Computed values

At the DFT (r2SCAN) level, LuMn2Al (I4/mmm, No. 139) shows a magnetization M of 0.00 μB/atom.

According to r²SCAN+D4, LiI3 (P-62c, No. 190) has a magnetization M of 0.00 μB/atom.

At the DFT-PBE level, MgMnB4 (Cmmm, No. 65) shows a magnetization M of 0.00 μB/atom.

At the r²SCAN+rVV10 level, Li2BiInTe4 (I-42m, No. 121) shows a magnetization M of 0.00 μB/atom.

According to hybrid DFT (HSE06), PdMo2O7 (P1) has a magnetization M of 0.00 μB/atom.

At the DFT (r2SCAN) level, Sc3Cd4 (R-3, No. 148) shows a magnetization M of 0.00 μB/atom.

According to DFT (r2SCAN), YHfSb (I4/mmm, No. 139) (remark: the magnetic order is undecided) has a magnetization M of 0.08 μB/atom.

According to DFT (r2SCAN), Th6Si5Te3 (R-3m, No. 166) has a magnetization M of 0.00 μB/atom.